Calculated properties

With r²SCAN, we obtain for monoclinic Ba2CaB2Se6 [C2/m, No. 12] a harmonic average of the effective mass of holes over crystal directions of 0.594 m0 and an ω_max(Γ) of the simulation cell of 736.6 cm-1.
With SCAN, we obtain for hexagonal NaAlO2 [P63/mmc, No. 194] (on the lattice of AgAlO2) a harmonic average of the effective mass of holes over crystal directions of 1.091 m0.
With r²SCAN, we obtain for trigonal MgBeZn2O4 [P3m1, No. 156] a harmonic average of the effective mass of holes over crystal directions of 1.135 m0.
Calculations on rhombohedral CaHgSe2 [R-3m, No. 166] with GGA-PBEsol yield a harmonic average of the effective mass of holes over crystal directions of 0.357 m0.
Calculations on HfZrRh2As2 [R3m] with rMGGAC yield a harmonic average of the effective mass of holes over crystal directions of 0.311 m0.
With r²SCAN, we obtain for cubic Hf4Ir4BiSb3 [P-43m, No. 215] a harmonic average of the effective mass of holes over crystal directions of 0.237 m0 and a mixing enthalpy with respect to F-43m HfIrSb and F-43m HfIrBi of 2.271 meV/atom.
Calculations on trigonal CdBeSSe [P3m1, No. 156] with GGA-PBEsol yield a harmonic average of the effective mass of holes over crystal directions of 0.468 m0, a Voigt–Reuss–Hill shear modulus of 26.46 GPa, an aggregate Young's modulus Y (VRH) of 70.01 GPa, a C11 of 94.49 GPa and a C12 of 44.31 GPa.
With GLLB-SC, we obtain for MgCd2S2Te [P3m1] a harmonic average of the effective mass of holes over crystal directions of 0.326 m0.
Calculations on rhombohedral ScNaSSe [R3m, No. 160] with DFT-LDA (remark: doubtful) yield a harmonic average of the effective mass of holes over crystal directions of 0.406 m0.
With GGA-PBEsol, we obtain for tetragonal AgInI4 [I-4, No. 82] a harmonic average of the effective mass of holes over crystal directions of 0.696 m0, a Voigt–Reuss–Hill shear modulus of 4.65 GPa, an aggregate Young's modulus Y (VRH) of 11.54 GPa, a C11 of 10.45 GPa and a C12 of 3.77 GPa.
With HISS, we obtain for triclinic Ag2AlAsS4 [P1, No. 1] a harmonic average of the effective mass of holes over crystal directions of 1.060 m0, a Voigt–Reuss–Hill shear modulus of 12.96 GPa, an aggregate Young's modulus Y (VRH) of 33.83 GPa, a Poisson's ratio (Hill) of 0.305, a polycrystalline longitudinal elastic wave velocity v_l of 3.317 km/s and a transverse sound velocity v_t of the polycrystalline aggregate of 1.757 km/s.
Calculations on cubic Sr2LuBiO6 [Fm-3m, No. 225] with OFR2 (remark: doubtful) yield a harmonic average of the effective mass of holes over crystal directions of 0.920 m0.
Calculations on orthorhombic Cs2K3ClI4 [Immm, No. 71] with r²SCAN yield a harmonic average of the effective mass of holes over crystal directions of 1.849 m0 and an ω_max(Γ) of the simulation cell of 138.6 cm-1.
Calculations on ScNbO4 [C2/m] with r2SCAN+D3(BJ)-ATM (remark: doubtful) yield a harmonic average of the effective mass of holes over crystal directions of 5.633 m0.
Calculations on monoclinic Sr2SiO4 [P21/m, No. 11] with GGA-PBEsol (remark: doubtful) yield a harmonic average of the effective mass of holes over crystal directions of 3.102 m0.
With vdW-DF2, we obtain for rhombohedral NaAlS2 [R-3m, No. 166] a harmonic average of the effective mass of holes over crystal directions of 0.822 m0.
With GGA-PBEsol, we obtain for orthorhombic AlVO4 [Cmcm, No. 63] a harmonic average of the effective mass of holes over crystal directions of 1.876 m0, a Voigt–Reuss–Hill shear modulus of 70.26 GPa, an aggregate Young's modulus Y (VRH) of 174.7 GPa, a Poisson's ratio (Hill) of 0.243 and a polycrystalline longitudinal elastic wave velocity v_l of 7.545 km/s.
With r2SCAN+rVV10+SOC, we obtain for Li2CdSiSeTe3 [Cm] (remark: doubtful) a harmonic average of the effective mass of holes over crystal directions of 0.714 m0.
With r2SCAN+rVV10, we obtain for Zn4SiGeO8 [F-43m] a harmonic average of the effective mass of holes over crystal directions of 1.191 m0.
With rev-vdW-DF2, we obtain for monoclinic Ge2BiGaTe5 [Cm, No. 8] (remark: doubtful: the gap is so narrow that the bands may be inverted) a harmonic average of the effective mass of holes over crystal directions of 0.157 m0.
Calculations on triclinic Cu2Al2Te2SeS [P1, No. 1] with r2SCAN+D3(BJ)-ATM yield a harmonic average of the effective mass of holes over crystal directions of 0.393 m0 and a mixing enthalpy with respect to C2 Cu2Al2SeS3 and C2 Cu2Al2Te3Se of 19.32 meV/atom.
Calculations on rhombohedral CdHgZn5Se7 [R3m, No. 160] with r²SCAN yield a harmonic average of the effective mass of holes over crystal directions of 0.342 m0.
Calculations on trigonal BaCu2Te2 [P-3m1, No. 164] with r²SCAN yield a harmonic average of the effective mass of holes over crystal directions of 0.249 m0.
Calculations on orthorhombic Na3Li3H4At2 [C222, No. 21] with r²SCAN yield a harmonic average of the effective mass of holes over crystal directions of 0.766 m0, an ω_max(Γ) of the simulation cell of 874.1 cm-1 and a mixing enthalpy with respect to I4/mmm Na3H2At and I4/mmm Li3H2At of 0.097 meV/atom.